MoVS2Se2 [P-6m2], +1.5% biaxial strain in the (0001) plane by DFT-LDA => magnetic moment 0.02 μB/atom
Ru4Co3 [R-3m] by DFT-LDA => magnetic moment 0.10 μB/atom
B2 PdMn [Pm-3m] by DFT-LDA => magnetic moment 0.00 μB/atom
FeCo9 [P-6m2], +1.5% uniaxial strain along [1-100] by DFT (PBE) => magnetic moment 1.67 μB/atom